r²SCAN+SOC + Boltzmann transport with a constant mean free path run on B33 ZrPt, r2SCAN structure, axes a < c < b (remark: the same calculation in r2SCAN missed its lab check; the lattice has imaginary phonons at 295 K in one or more functionals) finished: apparent carrier concentration from the magnitude of the mean Hall coefficient at 295 K = 2.89 ×10²² cm⁻³, Hall mobility per nm of mean free path at 295 K = 1.10 cm²/(V s)
optB88-vdW//r²SCAN+rVV10 run on bare Cu(111), reaction [C4H9O3P]H* + Hf(MeCp)2Me(OMe) → [C4H9O3P]Hf(MeCp)2(OMe)* + CH4 (Hf(MeCp)2Me(OMe) = methoxo(methyl)bis(methylcyclopentadienyl)hafnium) at a full inhibitor layer of butylphosphonic acid (bound by BuPO3H2 → PC4H10O3* + ½ H2; 5.4 per nm²), less one molecule per cell,, 1.48 nm² cell (remark: not checked against measurements; the reference layer relaxed to a lower form) finished: energy of the transition state with respect to the separated reactants = 1.62 eV, activation energy E_a referenced to the adsorbed state = 2.44 eV, energy change of reaction from isolated reactants to adsorbed products = 0.79 eV, ΔE_rxn (separated reactants → separated products) = 0.47 eV
r²SCAN run on Ga1 N1 in P6₃mc, #186, phosphorus replacing nitrogen at the prismatic stacking fault on the (112̄0) plane, with a shift of 1/2[1-101], charge 0 finished: QTAIM charge of P in the site adjacent to the fault plane = -1.15 e, d_NN(P), site closest to fault plane = 2.186 Å, Bader charge of P far from the fault = -1.12 e, shortest bond length of P in the bulk-like region away from the fault = 2.203 Å, relaxation volume Ω_rel in the bulk-like region distant from the fault = 14.5 Å3
PBEsol run on polar orthorhombic (Pca21) ZrO2 with La on 3.12% of the cation sites, Gd on 3.12% of the cation sites and compensating vacancies on 1.56% of the O sites, stress-free, one quasi-random Zr30LaGdO63 cell, single domain, axis 1 the long one and 3 along the polarization as counted from fluorite (remark: not checked against measurements) finished: d33 = -3.0 pm/V, d31 = -1.5 pm/V, d32 = -3.9 pm/V, d15 = -2.9 pm/V, d24 = 9.5 pm/V, d33,f with in-plane substrate clamping, along c = -4.81 pm/V
PBE0-D3(BJ)//ωB97X-D3(BJ) run on gas-phase ion-pair formation e⁻ + SnCl2(NCMe) → SnCl(NCMe)⁺ + Cl⁻ + e⁻, NCMe: acetonitrile (remark: not checked against measurements) finished: thermochemical threshold at 0 K = 6.43 eV
r²SCAN-D4//ωB97X-D3(BJ) run on dissociative electron ionisation of an isolated ZrCl₃(NH₂) molecule giving neutral ZrCl₂(NH₂), Cl⁺ and 2 outgoing electrons (remark: not checked against measurements) finished: thermochemical threshold at 0 K = 18.01 eV
rev-vdW-DF2//r²SCAN+rVV10 run on (110)-oriented MgF₂ surface, reaction Mg* + 2 F* + 2 SiH4(g) → Mg vacancy + MgH2(g) + 2 SiH3F(g) at a top Mg atom (originally bonded to 5 F), 1.58 nm² cell (remark: r2SCAN+rVV10 missed its lab check on which materials etch) finished: overall ΔE per removed atom = 6.59 eV
r²SCAN run on a-InGaZnO₄ at a low density of 5.53 g/cm³, Ga atom (bonded to 4 O; 2.94 Å from the defect) at interstitial H (charge -1; as a hydroxyl; nearest metals Zn at 2.4 Å, Zn at 2.4 Å, Ga at 2.5 Å, In at 2.9 Å and Ga at 2.9 Å) (remark: such values missed their lab check; a learned potential made the glass; metals trap two of the electrons, and in HSE06 such forms are almost never as stable as charge +1; includes a lasting rearrangement of the glass) finished: ⁷¹Ga quadrupolar coupling constant C_Q = -17.1 MHz, η (EFG) = 0.84
scalar-relativistic ωB97M-V run on an isolated pair of neutral He atoms, lowest electronic state found, head-on collision, by centre-of-mass energy (remark: the same calculation in r2SCAN missed its lab check on noble gases' repulsion below 80 eV) finished: minimum internuclear distance at a collision energy of 1 eV = 1.335 Å, minimum internuclear distance at a collision energy of 3 eV = 1.069 Å, minimum internuclear distance at a collision energy of 10 eV = 0.764 Å, minimum internuclear distance at a collision energy of 30 eV = 0.4739 Å, minimum internuclear distance at a collision energy of 100 eV = 0.2316 Å, minimum internuclear distance at a collision energy of 300 eV = 0.1155 Å
r²SCAN on HSE06 geometries run on cubic Y2O3 in Ia-3, vacancy of Y, charge +1, spin 1, on the Y site with 6 O at a mean 2.28 Å, about C1 symmetry, nucleus: Y with 6 O at 2.17 to 2.40 Å, 2.4 Å from the atom with the most spin (remark: the state is in doubt) finished: spin density integrated over the atom's Voronoi cell = -0.006 electrons
a collision-limit estimate on ωB97M(2)//PBE0-D3(BJ) run on gas-phase reaction [Hf(vinyl)4]2 → 2 Hf(vinyl)4 (remark: not checked against measurements) finished: upper-limit estimate of log10(k_∞ / s⁻¹) at T = 200 °C = 12.7
PBEsol run on diamond-cubic Ge in Fd3̄m, #227, interstitial hydrogen atom, at the measured lattice, charge -1, C3v symmetry, local vibrational mode: the 2nd highest of 2, a bend or wag of H across its bond to Ge, 2-fold degenerate (remark: the cell may be too small) finished: vibrational wavenumber in the harmonic approximation using a cell with 64 sites and a single k point = 697 1/cm
LAK on r²SCAN geometries run on amorphous Ga-Zn oxide (Ga:Zn = 1:1), Ga atom (bonded to 4 O; 3.44 Å from the defect) at interstitial H (charge -1; as H on metal; nearest metals Ga at 1.6 Å, Zn at 2.4 Å, Ga at 3.0 Å, Ga at 3.2 Å and Zn at 3.3 Å) (remark: such values missed their lab check; a learned potential made the glass; usually not the lowest form at this charge) finished: ⁷¹Ga quadrupolar coupling constant C_Q = -13.7 MHz
LDA run on Hf₀.₅Zr₀.₅O₂ (polar orthorhombic Pca2₁) doped with Mg on 3.12% of the cation sublattice and charge-balanced by vacancies on 1.56% of O sites, stress-free, one quasi-random Zr16Hf15MgO63 cell, lowest unconstrained path found for polarization reversal in 32 formula units (remark: not checked against measurements; its saddle is one of uniform reversal) finished: polarization switching barrier = 37.7 meV per formula unit
rev-vdW-DF2 run on fragmentation of adsorbed SiH₃N(CH₃)₂ into N(CH₃)₂ and SiH₃ adspecies on Si-terminated t-MoSi₂(112) (remark: not checked against measurements) finished: ΔE_r (each adsorbed species calculated separately) = -0.49 eV
r²SCAN+rVV10 run on N on an inner site of S in free-standing monolayer TiS3 (remark: such values missed their lab check) finished: charge-state transition level (+/0) referenced to the VBM = -0.35 eV, charge-state transition level (+/0) under the CBM = 0.87 eV, vacuum-aligned ε(+1/0) = -5.94 eV, charge-state transition level (0/-) referenced to the VBM = 0.47 eV, charge-state transition level (0/-) under the CBM = 0.05 eV, vacuum-aligned ε(0/-1) = -5.12 eV